Simulation summary

r²SCAN+U gives Cr5In3O12 (I213) a maximum local magnetic moment of 2.49 μB, a magnetisation μ0M of 0.79 T and a ferromagnetic stabilization energy relative to the lowest competing magnetic order of 19 meV per magnetic atom. r²SCAN+rVV10 gives CrOBr (Pmmn) (remark: the magnetic order is undecided) a maximum local magnetic moment of 2.44 μB, a magnetisation μ0M of 0.67 T and a ferromagnetic stabilization energy relative to the lowest competing magnetic order of 0.0 meV per magnetic atom. r2SCAN meta-GGA predicts that NbRuAs (P-62m) has a maximum local magnetic moment of 0.23 μB, a magnetisation μ0M of 0.12 T, a spin polarization ratio at the Fermi energy (absolute value) of 57 % and a ferromagnetic stabilization energy relative to the lowest competing magnetic order of 5.6 meV per magnetic atom. r2SCAN meta-GGA gives RhBa (R-3m) a maximum local magnetic moment of 0.50 μB, a magnetisation μ0M of 0.11 T, a spin polarization ratio at the Fermi energy (absolute value) of 63 % and a ferromagnetic stabilization energy relative to the lowest competing magnetic order of 25 meV per magnetic atom.